Simulation summary

formula & space group & system & method & remark & work function [eV] \\
\hline
IrFeCaP₂ & I-4m2 & (100) slab, 7.8 Å film & DFT (LDA) & doubtful: the cells may differ in a second way, such as a distortion that only some of them made, so their differences needn't come from the stated change & 4.16 \\
Mn₃P & Cmcm & (001) slab, 8.6 Å film & DFT-PBEsol & not the ground state; doubtful & 4.47 \\
AuPd₄Sc₅ & P4/mmm & (101) slab, 12.8 Å film & HSE12 & - & 3.57 \\
TaMo6 & I4/mmm & (100) surface, 7.9 Å film & DFT-PBEsol & - & 4.04 \\
Ru₂WTa₃ & Imma & (001) slab, 20.1 Å film & HISS & - & 5.03 \\
Pt₂RhRu₃ & P3m1 & (11-20) slab, 4.1 Å film & DFT-r2SCAN & - & 4.77 \\
NbHfLaN₃ & P2₁/m & (100) slab, 5.6 Å film & DFT-HSE06 & - & 2.67 \\
BaIn3Bi & - & (100) film, about 7 Å thick, with Pb for the outermost In & SOGGA & - & 3.25 \\
Sc3Mo4 & I4/mmm & (100) surface, 6.3 Å film & DFT-HSE06 & - & 3.53 \\
ordered In₀.₈Ga₀.₂Te & Immm & (010) slab, 6.1 Å film & HSE12s & - & 4.43 \\
LaAg2Zn2 & - & (100) film, about 8 Å thick (on the ordered crystal's own axes), with Cu for the outermost Ag & HISS & - & 3.39 \\
CuNiSrSi & R3m & (11-20) slab, 10.1 Å film & DFT-HSE06 & - & 3.23 \\
Cr₃V₅ & P4/mmm & (110) slab, 8.2 Å film & DFT-r2SCAN & - & 4.84 \\
ordered PtS₀.₇₅Se₁.₂₅ & - & substitutional nitrogen impurity at the selenium site (N_Se) (site 4 of 5) in a sheet, 6.67% N & DFT-HSE06 & doubtful & 5.47 \\
CuRh₅Fe₄ & P4/mmm & (101) slab, 5.8 Å film & r2SCAN+rVV10 & - & 4.15 \\
CoPt3Ni3 & R3m & (11-20) surface, 6.6 Å film & DFT-r2SCAN & - & 4.80 \\
Ba3CaMg & Cmcm & (001) surface, 6.2 Å film & r2SCAN+SOC & - & 2.38 \\
Mg4IrPtIn2 & P-6m2 & (11-20) surface, 9.2 Å film & DFT-PBEsol & - & 4.23 \\
ZrSc₅N₆ & C2/m & (010) slab, 9.5 Å film & DFT-r2SCAN & - & 2.29 \\
Al₅Ni₃PtIr & P4mm & (110) slab, 6.2 Å film & DFT-PBEsol & - & 4.91 \\
Sc₃SiSe & - & slab model of the (100) surface, about 15 Å thick (on the ordered crystal's own axes), with Ga for the outermost Sc & DFT-r2SCAN & - & 4.61 \\
PtRhMnMg & - & slab model of the (110) surface, about 9 Å thick & MGGAC & - & 4.34 \\
Hf₄O & - & slab model of the (010) surface, about 14 Å thick, with Ti for the outermost Hf & DFT-r2SCAN & doubtful & 3.27 \\
In₃Zr₅ & - & slab model of the (110) surface, about 8 Å thick ({101} on the underlying tetragonal axes), with Al for the outermost In & DFT-PBEsol & - & 4.12 \\
Hf2Te3 & R-3 & (10-10) surface, 7.9 Å film & DFT-r2SCAN & - & 4.48 \\
Hf3Ti2S4Se6 & - & sheet & DFT-PBEsol & - & 5.41 \\
Sn₂Zn₂Sr₃ & Immm & (100) slab, 11.4 Å film & DFT-HSE06 & - & 3.24 \\
Al₅Ni₂Ti & I4/mmm & (100) slab, 9.8 Å film & DFT-PBEsol & - & 4.52 \\
Ta5Rh & Cmmm & (010) surface, 6.8 Å film & DFT-PBEsol & - & 4.83 \\
InZnLaMg & F-43m & (110) slab, 10.2 Å film & r2SCAN+SOC & - & 3.75 \\
MoPt2Cu & P4/mmm & (110) surface, 3.9 Å film & SOGGA & - & 5.12 \\
NiFe₂B & Pnma & (010) slab, 9.8 Å film & DFT-r2SCAN & - & 3.79 \\